ZrMoSi4 (P2, no. 3), (010)-plane biaxial strain: -0.8% by DFT-PBEsol -> electronic density of states near the Fermi level (within about 0.4 eV) 0.299 states/eV per atom, total energy per atom referenced to zero strain 2.440 meV/atom, half-trace of the in-plane stress tensor (compression negative) -3.204 GPa
MoReS4 (C2/m, no. 12) by r2SCAN+D3(BJ) -> electronic density of states near the Fermi level (within about 0.4 eV) 0.410 states/eV per atom
Hf5InN6 (C2/m) by DFT (LDA) -> electronic density of states near the Fermi level (within about 0.4 eV) 0.249 states/eV per atom
WPtSi (Amm2, no. 38), using the WNiSi cell parameters by DFT-PBE -> electronic density of states near the Fermi level (within about 0.4 eV) 0.473 states/eV per atom
Zr3Al3C5 (P6_3/mmc, no. 194), P = 3 GPa by DFT-r2SCAN -> electronic density of states near the Fermi level (within about 0.4 eV) 0.085 states/eV per atom
InCuO (Cmme) by DFT-PBEsol -> electronic density of states near the Fermi level (within about 0.4 eV) 0.169 states/eV per atom
La4PdNiO8 (C2/m, no. 12) by DFT-PBEsol (remark: not the ground state) -> electronic density of states near the Fermi level (within about 0.4 eV) 0.197 states/eV per atom, electron spin polarization in an energy window around E_F -17.72 %, largest local spin magnetic moment μ_spin 0.924 μ_B
Ru5Si3 (Pbam), +2.4% uniaxial strain along [001], other dimensions held by DFT-PBE (remark: doubtful) -> electronic density of states near the Fermi level (within about 0.4 eV) 0.722 states/eV per atom
MgCu2O3 (P4mm, no. 99), P = 12 GPa by DFT (LDA) (remark: doubtful) -> electronic density of states near the Fermi level (within about 0.4 eV) 0.486 states/eV per atom
TiIr2NbO8 (Imm2, no. 44) by DFT-PBEsol (remark: doubtful) -> electronic density of states near the Fermi level (within about 0.4 eV) 0.320 states/eV per atom
NbSnBi (Cc) by WC -> electronic density of states near the Fermi level (within about 0.4 eV) 0.464 states/eV per atom
TaMnFe (Amm2, no. 38) by DFT-PBEsol -> electronic density of states near the Fermi level (within about 0.4 eV) 1.277 states/eV per atom, electron spin polarization in an energy window around E_F -0.68 %, largest local spin magnetic moment μ_spin 0.625 μ_B